[PBEsol with the coupling to phonons] PdAlO2 (R-3m): γ = 1.15 mJ/(mol K²)
[PBEsol with the coupling to phonons] A15 PtMo3: γ = 18.81 mJ/(mol K²)
[PBEsol with the coupling to phonons] GaAlB (P-3m1): γ = 2.92 mJ/(mol K²)
[PBEsol with the coupling to phonons] MoTcZn (I4mm): γ = 11.44 mJ/(mol K²)
[PBEsol with the coupling to phonons] orthorhombic Ba2AgAu intermetallic (#38): γ = 8.81 mJ/(mol K²)
[PBEsol with the coupling to phonons] cubic Ca3Ni4In4 intermetallic (#217): γ = 14.49 mJ/(mol K²)
[PBEsol with the coupling to phonons] hexagonal BaPd intermetallic (#194): γ = 1.15 mJ/(mol K²)
[PBEsol with the coupling to phonons] hexagonal strontium gallium silicide (SrGaSi) (#194): γ = 6.72 mJ/(mol K²)